Rb3Ce2ThS6 (space group C2/m) / r2SCAN+rVV10 / principal EFG component Vzz at the Th site: 10.7 ×10²¹ V/m² / asymmetry parameter of the electric field gradient at Th: 0.03 / Th quadrupolar coupling constant CQ (absolute value): 804 MHz / highest NQR transition frequency for Th: 241 MHz
tetragonal Zr-Ni-Al compound Zr5Ni4Al (space group P4/m) / r²SCAN / heat of formation: -0.47 eV atom⁻¹